DFT results

According to LDA (VWN), a (100) slab of TiSi (titanium monosilicide) (about 11 Å thick, with Hf for the outermost Ti) (remark: doubtful) has an electronic density of states near the Fermi level (within about 0.2 eV) of 0.600 states/eV per atom.

At the DFT (PBE) level, the (100) surface of W2Mo (C2/m) (4.8 Å film) shows an electronic density of states near the Fermi level (within about 0.2 eV) of 1.858 states/eV per atom.

At the DFT (PBE) level, a (010) slab of HfZrSi2 (#26) (15.9 Å film) shows an electronic density of states near the Fermi level (within about 0.2 eV) of 0.573 states/eV per atom.

According to DFT (PBE), the (110) surface of ReTe2 (Pa-3) (9.2 Å film) has an electronic density of states near the Fermi level (within about 0.2 eV) of 0.691 states/eV per atom.

At the DFT (PBEsol) level, a (010) slab of Hf3Zr3SiC2N3 (#8) (5.0 Å film) shows an electronic density of states near the Fermi level (within about 0.2 eV) of 0.394 states/eV per atom.

According to PBE+D3(BJ), a two-dimensional crystal of CuSe (copper(II) selenide) (#59) (3 layers) has an electronic density of states near the Fermi level (within about 0.2 eV) of 0.431 states/eV per atom.

According to DFT (PBE), the (111) surface of LiGa3 (Pm-3m) (9.3 Å film) (remark: doubtful) has an electronic density of states near the Fermi level (within about 0.2 eV) of 0.382 states/eV per atom.

At the PBE+D3(BJ) level, a sheet of TiSSe (P3m1) (1 layer) shows an electronic density of states near the Fermi level (within about 0.2 eV) of 0.259 states/eV per atom.

According to DFT (r2SCAN), the (10-10) surface of delta′-NbN (P63/mmc) (7.5 Å film) has an electronic density of states near the Fermi level (within about 0.2 eV) of 0.457 states/eV per atom.

According to DFT-LDA, a (001) slab of CuAuSn (#139) (6.5 Å film) (remark: doubtful) has an electronic density of states near the Fermi level (within about 0.2 eV) of 0.325 states/eV per atom.

According to WC, eta2-AlCu (C2/m) has an electronic density of states near the Fermi level (within about 0.2 eV) of 0.212 states/eV per atom.

According to DFT (PBEsol), a (110) slab of V (vanadium) (about 11 Å thick, with W for the outermost V) has an electronic density of states near the Fermi level (within about 0.2 eV) of 1.010 states/eV per atom.

According to DFT (PBE), WN (tungsten mononitride) (#186) has an electronic density of states near the Fermi level (within about 0.2 eV) of 0.673 states/eV per atom and a mean carrier speed at the Fermi energy of 3.985 10⁵ m/s.

According to rev-vdW-DF2, a two-dimensional crystal of NbBiCl (#156) (2 layers) (remark: doubtful: the differences between the cells may be largely numerical noise or rounding) has an electronic density of states near the Fermi level (within about 0.2 eV) of 0.567 states/eV per atom.

At the DFT (PBEsol) level, a (001) film of InGaBi2 (about 15 Å thick, with As for the outermost Bi) shows an electronic density of states near the Fermi level (within about 0.2 eV) of 0.381 states/eV per atom.

According to DFT (r2SCAN), the (100) surface of NbNi3 (Pmmn) (8.4 Å film) has an electronic density of states near the Fermi level (within about 0.2 eV) of 0.716 states/eV per atom.